Calculated properties

bixbyite In2O3 in Ia-3, S_O center
functional: HSE06
r_min(S–O), charge state q = +6: 1.50 Å
Δr(S) from the lattice site, q = +6: 1.91 Å
r_min(S–O), charge state q = +4: 1.58 Å
Δr(S) from the lattice site, q = +4: 1.91 Å
r_min(S–O), charge state q = +2: 1.66 Å
Δr(S) from the lattice site, q = +2: 0.95 Å

ferroelectric LiNbO3 in R3c, S_O center
functional: r²SCAN
r_min(S–O), charge state q = +6: 1.57 Å
Δr(S) from the lattice site, q = +6: 2.17 Å
r_min(S–O), charge state q = +2: 1.68 Å
Δr(S) from the lattice site, q = +2: 0.67 Å